Calculated properties

With RPBE on rescaled r2SCAN geometries, we obtain for the Ru-F complex (substitutional Ru and off-center substitutional F on two Al sites) in aluminum (Fm-3m) (periodic simulation cell of 108 sites) (remark: not checked against measurements; takes r2SCAN's k-mesh correction, which is too large for this functional; may include binding to the vacancy beside F; may not be converged with the k-mesh; only an order of magnitude, with no vibrational entropy) a base-10 logarithm of the mass-action constant for pair formation at 100 °C (dilute solution, concentrations per host atom) of 3.2 and a base-10 logarithm of the mass-action constant for pair formation at 400 °C (dilute solution, concentrations per host atom) of 2.3.
Calculations on an In atom (neighbours O at 2.04, 2.10, 2.15, 2.16 and 2.20 Å; nearest metal Ga at 3.01 Å; 3.77 Å from the defect) at an O vacancy (charge +1; the missing O was bonded to 1 Ga and 3 Zn; nearest metals Zn at 1.8 Å, Zn at 1.8 Å, Zn at 2.1 Å, Ga at 2.7 Å and In at 3.5 Å) in non-crystalline In–Ga–Zn oxide with [In]:[Ga]:[Zn] = 1:2:1 with LAK on r2SCAN geometries (remark: a learned potential made the glass; it may ionize in a larger cell; this form is never the stable one in HSE06) yield a s contribution to the local spin moment in the PAW sphere of 0.003 electrons, an atomic p spin population (PAW sphere) of -0.001 electrons and a nd↑ − nd↓ in the atom's PAW sphere of 0.000 electrons.